Simulation summary

r2SCAN+rVV10 gives WC-type zirconium monotelluride a magnetization M of 0.0 μB per atom.

Boltzmann equation in PET-MAD, on a structure that the potential relaxed and DFT didn't predicts that CaMg$_{2}$Ta$_{6}$O$_{11}$ [P-3m1, No. 164] (temperature: 300) has a mean lattice thermal conductivity κ$_{L}$ at 300 K (BTE, machine learning potential) of 10.68 W/m·K, a lattice contribution to the thermal conductivity at 300 K, maximum over all directions (Boltzmann transport, machine-learnt potential) of 11.13 W/m·K, a smallest principal value of the MLIP-based BTE lattice thermal conductivity tensor at 300 K of 9.77 W/m·K, a lattice thermal conductivity anisotropy ratio κ$_{max}$/κ$_{min}$ at 300 K (BTE, machine-learned potential) of 1.14, a mean lattice contribution to the thermal conductivity at 300 K with all elements monoisotopic (Boltzmann equation, machine-learnt potential) of 10.88 W/m·K and a phonon ⟨Γ/ω⟩ at 300 K (MLIP, BTE) of 0.87 %.

r2SCAN gives AlSb$_{7}$O$_{19}$ [C2, No. 5] a ΔE$_{f}$ of -1.6 eV atom⁻¹.

r2SCAN+rVV10 predicts that Sr$_{2}$BiBr [R-3m, No. 166] has a volume of 37 Å³ per atom.

r2SCAN+rVV10 gives HgCd$_{2}$BeTe$_{4}$ [I-42m, No. 121] an incompressibility of 47 GPa.

r2SCAN+U gives beta-lithium gallate a magnetization M of 0.0 μB per atom.

PBEsol predicts that HfOs$_{2}$Ir$_{2}$Ga$_{3}$ [R3m, No. 160] has a ΔE$_{f}$ of -0.4 eV atom⁻¹.

r2SCAN+rVV10 predicts that Al$_{4}$SnSb$_{2}$Te [I-4, No. 82] (temperature: 300) has a κ$_{L}$,c(300 K) from DFT (r2SCAN) + phonon BTE of 24.04 W/m·K and a Δκ$_{L}$/κ$_{L}$ from natural to isotopically pure composition (r2SCAN+vdW, 300 K) of 5.2 %.

r2SCAN predicts that LaAg$_{3}$Zn$_{2}$ [P6/mmm, No. 191] has a G of 33 GPa and a Young modulus of 87 GPa.

r2SCAN gives CsCl-type rhodium aluminide (spin-orbit: if heavy) a lowest principal value of ρ$_{e}$-ph at 300 K from r2SCAN with any correction for spin-orbit interaction of 4.19 μΩ-cm, a r2SCAN electrical resistivity anisotropy ratio (max/min, including any SOC correction) of 1.00, a r2SCAN Ziman electron-phonon resistivity at 77 K, SOC-corrected where applicable of 0.48 μΩ-cm, a d ln ρ$_{e}$-ph/dT at T = 300 K (r2SCAN, SOC-corrected where applicable) of 0.392 % per K, a r2SCAN Drude scattering time τ of electrons at 300 K, including any SOC correction of 47.3 fs and a r2SCAN plasma energy including any spin-orbit correction of 4.97 eV.

PBEsol, with the gap widened to HSE06's predicts that 1T-platinum disulfide (carriers: electrons) has a high-frequency dielectric constant with the band gap corrected to the HSE06 value of 17.4 and a static permittivity ε$_{s}$ (HSE06-corrected band gap) of 18.9.

r2SCAN predicts that Ca$_{6}$CBi$_{2}$(10-12) surface [P-3m1, No. 164] has a work function Φ of 2.9 eV.